With DFT-HSE06, we obtain for a neutral Se antisite on the In site (SeIn) in triclinic InSnSe3 (indium tin selenide) (P-1) (supercell of 30 atoms) a density of states within about 0.4 eV of the Fermi energy of 0.170 states/eV per atom.

Calculations on A15 Mo3Ir with HISS yield a density of states within about 0.4 eV of the Fermi energy of 0.828 states/eV per atom.

Calculations on a neutral H interstitial in Sc3Au2CuZn3 (P31m) (27-atom cell) with BEEF-vdW yield a density of states within about 0.4 eV of the Fermi energy of 0.643 states/eV per atom.

With DFT-PBEsol, we obtain for the neutral N interstitial (N_i) in monoclinic Ba2ScP2 (barium scandium phosphide) (C2/c) (supercell of 30 atoms) a density of states within about 0.4 eV of the Fermi energy of 0.554 states/eV per atom.